Calculated properties

Q: What does a mean-field microkinetic model on r²SCAN+rVV10//rev-vdW-DF2 (worse than guessing on published processes) give for the AB-type thermal ALD process for Ir on Ir(111) (A = [Ir(chd)(EtCp)], B = H₂O) (doses: 10 Pa for 2 s then 100 Pa for 10 s, with 5 s purges, chd: 1,3-cyclohexadiene) (remark: this model missed its lab check; the model has no sink for the precursor's carbon, so any that stays limits growth; no growth of Ir, with solid C favoured; that may be false, as this functional puts deposition too far uphill)?
A: The net areal density of Ir atoms added per cycle at 200 °C is 0.00 atoms/nm².